DFT results

We ran r2SCAN on Ba(SCN)2 (space group C2/c) and found that its electric field gradient Vzz at Ba is 7.88 ×10²¹ V/m², its EFG asymmetry parameter η at the Ba site is 0.92, its abs(CQ) for Ba is 45.0 MHz, its highest Ba NQR frequency is 25.4 MHz, its electric field gradient Vzz at C is -3.56 ×10²¹ V/m² and its EFG asymmetry parameter η at the C site is 0.13.
We ran r2SCAN on Y3TaN4 (space group Cmmm) and found that its electric field gradient Vzz at Ta is -12.7 ×10²¹ V/m², its EFG asymmetry parameter η at the Ta site is 0.24, its abs(CQ) for Ta is 971 MHz and its highest Ta NQR frequency is 207 MHz.
We ran r2SCAN on K2In2RuO6 (space group C2/m) and found that its electric field gradient Vzz at K is -4.19 ×10²¹ V/m², its EFG asymmetry parameter η at the K site is 0.11, its abs(CQ) for K is 6.11 MHz, its highest K NQR frequency is 3.06 MHz, its electric field gradient Vzz at In is 8.30 ×10²¹ V/m² and its EFG asymmetry parameter η at the In site is 0.04.
When CsBaF3 (space group C2/c) is calculated with r2SCAN, the electric field gradient Vzz at Cs is -5.96 ×10²¹ V/m², the EFG asymmetry parameter η at the Cs site is 0.79, the abs(CQ) for Cs is 0.494 MHz and the highest Cs NQR frequency is 0.099 MHz.
When C7H5BrO3 (space group P-1) is calculated with r2SCAN+rVV10, the electric field gradient Vzz at Br is 73.8 ×10²¹ V/m², the EFG asymmetry parameter η at the Br site is 0.06, the abs(CQ) for Br is 551 MHz and the highest Br NQR frequency is 276 MHz.
When SrRhAl4 (space group Pmma) is calculated with r2SCAN, the electric field gradient Vzz at Sr is -4.09 ×10²¹ V/m², the EFG asymmetry parameter η at the Sr site is 0.89, the abs(CQ) for Sr is 30.2 MHz, the highest Sr NQR frequency is 4.69 MHz, the electric field gradient Vzz at Rh is 1.86 ×10²¹ V/m² and the EFG asymmetry parameter η at the Rh site is 0.43.
We ran r2SCAN on Ba2RhRuO6 (space group C2/m) and found that its electric field gradient Vzz at Rh is 1.94 ×10²¹ V/m² and its EFG asymmetry parameter η at the Rh site is 0.15.
When Cd2(SeO4)(OH)2 (space group C2/c) is calculated with r2SCAN, the electric field gradient Vzz at Cd is -10.9 ×10²¹ V/m², the EFG asymmetry parameter η at the Cd site is 0.45, the electric field gradient Vzz at H is 3.92 ×10²¹ V/m², the EFG asymmetry parameter η at the H site is 0.03, the abs(CQ) for H is 0.271 MHz and the highest H NQR frequency is 0.205 MHz.
When C8H7N3O3S (space group P-1) is calculated with r2SCAN+rVV10, the electric field gradient Vzz at S is 18.1 ×10²¹ V/m², the EFG asymmetry parameter η at the S site is 0.86, the abs(CQ) for S is 30.3 MHz and the highest S NQR frequency is 16.9 MHz.
When Y3Fe6CoNi2 (space group R-3m) is calculated with r2SCAN, the electric field gradient Vzz at Ni is -0.85 ×10²¹ V/m², the EFG asymmetry parameter η at the Ni site is 0.00, the abs(CQ) for Ni is 3.33 MHz and the highest Ni NQR frequency is 1.66 MHz.
When Mg5AgZn2 (space group I4/mcm) is calculated with r2SCAN, the electric field gradient Vzz at Ag is 2.41 ×10²¹ V/m², the EFG asymmetry parameter η at the Ag site is 0.00, the electric field gradient Vzz at Zn is -3.71 ×10²¹ V/m², the EFG asymmetry parameter η at the Zn site is 0.02, the abs(CQ) for Zn is 10.9 MHz and the highest Zn NQR frequency is 3.28 MHz.
We ran r2SCAN on Ti2Co3Ga (space group P-3m1) and found that its electric field gradient Vzz at Ga is 0.53 ×10²¹ V/m², its EFG asymmetry parameter η at the Ga site is 0.00, its abs(CQ) for Ga is 2.21 MHz and its highest Ga NQR frequency is 1.11 MHz.
When SrYGa3O7 (space group Cmm2) is calculated with r2SCAN, the electric field gradient Vzz at Sr is -8.89 ×10²¹ V/m², the EFG asymmetry parameter η at the Sr site is 0.65, the abs(CQ) for Sr is 65.5 MHz, the highest Sr NQR frequency is 10.5 MHz, the electric field gradient Vzz at Y is -12.7 ×10²¹ V/m² and the EFG asymmetry parameter η at the Y site is 0.25.
We ran r2SCAN on MoIr5 (space group P-62m) and found that its electric field gradient Vzz at Mo is 1.26 ×10²¹ V/m², its EFG asymmetry parameter η at the Mo site is 0.00, its abs(CQ) for Mo is 0.669 MHz and its highest Mo NQR frequency is 0.201 MHz.
We ran r2SCAN on ScZrTa2C4 (space group I4/mmm) and found that its electric field gradient Vzz at Sc is 0.22 ×10²¹ V/m², its EFG asymmetry parameter η at the Sc site is 0.00, its abs(CQ) for Sc is 1.17 MHz, its highest Sc NQR frequency is 0.251 MHz, its electric field gradient Vzz at Zr is 0.32 ×10²¹ V/m² and its EFG asymmetry parameter η at the Zr site is 0.00.
When Lu2Cu2O2SeS (space group P4mm) is calculated with r2SCAN, the electric field gradient Vzz at Cu is 1.55 ×10²¹ V/m², the EFG asymmetry parameter η at the Cu site is 0.31, the abs(CQ) for Cu is 8.23 MHz, the highest Cu NQR frequency is 4.18 MHz, the electric field gradient Vzz at O is 1.08 ×10²¹ V/m² and the EFG asymmetry parameter η at the O site is 0.28.